Q: What does PBEsol give for (Zn, Ti)-codoped w-GaN with Zn on 8.33% and Ti on 8.33% of cation sites ((0001) thin film, in-plane biaxial strain -2%, one Ga40Zn4Ti4N48 quasirandom supercell, homogeneous ferroelectric switching along the path through the planar h-BN-like configuration) (remark: not checked against measurements)?
A: The switching barrier is 547.9 meV per formula unit, the energy of the reversed state relative to the start, with the dopants left in place is 2.0 meV per formula unit and the spontaneous polarization (half the charge switched along c) is 140.1 μC/cm².

Task: estimate the HSE06 on r2SCAN+rVV10 geometries result for (Zn, Hf)-codoped w-Al0.75Sc0.25N with Zn on 4.17% and Hf on 4.17% of cation sites (σ = 0, Al32Sc12Hf2Zn2N48 SQS (one configuration), homogeneous P reversal, wurtzite → h-BN-like → inverted wurtzite) (remark: not checked against measurements).
Answer: switching barrier 96.8 meV per formula unit

Task: estimate the PBEsol result for polar orthorhombic (Pca21) ZrO2 ((101)-oriented layer strained biaxially by +3%, whole-crystal polarization flip where former spacer layers turn polar and former polar layers turn into spacers) (remark: not checked against measurements).
Answer: switching barrier 7.4 meV per formula unit and spontaneous polarization (half the charge switched along c) 42.7 μC/cm²

Q: What does r2SCAN+rVV10 give for polar orthorhombic (Pca21) ZrO2 with Al on 12.5% of the cation sites and compensating vacancies on 3.12% of the O sites, with the dopants filling adjacent cation planes in turn, normal to the polar phase's a axis (stress-free, Zr28Al4O62 cell, uniform polarization reversal with the polar and spacer layers swapping roles) (remark: not checked against measurements; the polar phase is strongly distorted)?
A: The switching barrier is 45.1 meV per formula unit, the energy of the reversed state relative to the start, with the dopants left in place is 41.2 meV per formula unit and the spontaneous polarization (half the charge switched along c) is 35.3 μC/cm².

Q: What does LDA give for wurtzite GaN with Ca on 4.17% of the cation sites and Ge on 4.17% of the cation sites (stress-free, one quasi-random Ga44Ca2Ge2N48 cell, uniform polarization reversal through the layered hexagonal structure) (remark: not checked against measurements)?
A: The switching barrier is 454.0 meV per formula unit, the energy of the reversed state relative to the start, with the dopants left in place is 1.7 meV per formula unit and the spontaneous polarization (half the charge switched along c) is 134.6 μC/cm².

Task: estimate the PBEsol result for Al,P-codoped polar orthorhombic Hf0.5Zr0.5O2 (Pca2₁) with 3.12% Al and 3.12% P on the cation sites (zero pressure, single Hf15Zr15AlPO64 SQS realization, lowest switching path found with all atoms free to move independently, 32 f.u.) (remark: not checked against measurements; the saddle is unconfirmed).
Answer: switching barrier 3.3 meV per formula unit

Task: estimate the r²SCAN result for wurtzite AlN with Ca on 16.7% of the cation sites and Zr on 16.7% of the cation sites ((0001) film at -1% biaxial strain, one quasi-random Al32Ca8Zr8N48 cell, uniform polarization reversal through the layered hexagonal structure) (remark: not checked against measurements).
Answer: switching barrier 371.0 meV per formula unit, energy of the reversed state relative to the start, with the dopants left in place -15.0 meV per formula unit and spontaneous polarization (half the charge switched along c) 116.8 μC/cm²

Q: What does LDA give for (Mg, Zr)-codoped w-AlN with Mg on 8.33% and Zr on 8.33% of cation sites ((0001) thin film, in-plane biaxial strain -3%, one Al40Mg4Zr4N48 quasirandom supercell, homogeneous ferroelectric switching along the path through the planar h-BN-like configuration) (remark: not checked against measurements)?
A: The switching barrier is 533.8 meV per formula unit, the energy of the reversed state relative to the start, with the dopants left in place is 6.8 meV per formula unit and the spontaneous polarization (half the charge switched along c) is 141.8 μC/cm².